tetragonal Ga₅CoSr in P4/mmm, Al-for-Ga substitution (12-fold site), 1 in every 20 substituted
functional: rev-vdW-DF2
remark: doubtful: it includes the strain energy of another functional's geometry
energy of substitution: 0.30 eV